Simulation summary

hydroxylated α-cristobalite SiO2(101) (single silanols, 4.9 OH/nm²), band of the bend of OH bonded to Si (mixed with the Si-O stretch of OH bonded to Si; the lower in wavenumber of 2 such; 3 modes per cell) at the reacting site before the step O-MoOCl3* + H → O-MoOCl2* + HCl (earlier: MoOCl4 binds at O-H and loses Cl as HCl), 1.6 nm² cell; r2SCAN+rVV10 (remark: such values missed their lab check in r2SCAN+rVV10); harmonic band position averaged over modes with intensities as weights: 880 cm⁻¹